Simulation summary

C36 Laves phase Zn2Hf by DFT-r2SCAN → states at Fermi level with spin-orbit coupling 0.39 per eV per atom, cohesive energy with spin-orbit coupling 3.27 eV/atom
KRaLaWO6 [F-43m] by r2SCAN+SOC → valence spin splitting 0.00 meV, conduction spin splitting 0.00 meV
monoclinic IrFe [Cm] by DFT-r2SCAN → largest spin moment within a sphere 3.10 μB
U3Cu3Sn4 [I-43d] by DFT-r2SCAN → electrons per atom (filled shells, Sn 5s) 1.3, band centre from the Fermi level (filled shells, Sn 5s) -7.36 eV, electrons per atom (filled shells, Sn 5p) 2.7, band centre from the Fermi level (filled shells, Sn 5p) -2.39 eV